{"compound": "orthorhombic K2Mn2S4V", "space_group": "Ibam", "method": "r2SCAN+rVV10", "largest atom-resolved magnetic moment [μ_B]": 3.75, "volume magnetization μ_0M [T]": 0.00}
{"compound": "orthorhombic Co2Si4Zr", "space_group": "Cmcm", "method": "DFT (PBE)", "average volume per atom [Å3/atom]": 13.9}
{"compound": "tetragonal CuIr", "space_group": "P4/mmm", "system": "spin-restricted", "method": "DFT (PBE)", "ΔE_f [eV atom⁻¹]": 0.03}
{"compound": "trigonal FeGaMn", "space_group": "P-3m1", "method": "DFT (PBE)", "total magnetic moment per atom [μB/atom]": 0.13}